Calculated properties

With HSE, we obtain for interstitial Zn in HfZrO4 [P-1] (an ordered alloy) (remark: a lower state may be missing; the host's gap may be too narrow; this method missed its lab check) a charge-state transition level (0/+2) referenced to the VBM of 4.30 eV and a charge-state transition level (0/+2) under the CBM of 1.15 eV.
Calculations on a Zn atom (bonded to 4 O; 3.06 Å from the defect) at an O vacancy holding one H (charge -1; as H on metal; the missing O was bonded to 1 In and 2 Ga; nearest metals Ga at 1.8 Å, Ga at 2.0 Å, Ga at 2.8 Å, In at 3.0 Å and Zn at 3.3 Å) in a-InGaZnO (In:Ga:Zn = 1:3:2) with HSE06 on r2SCAN geometries (remark: such values missed their lab check; a learned potential made the glass; metals trap two of the electrons, and in HSE06 such forms are almost never as stable as charge +1; includes a lasting rearrangement of the glass) yield a ⁶⁷Zn quadrupole coupling constant (C_Q) of 20.1 MHz.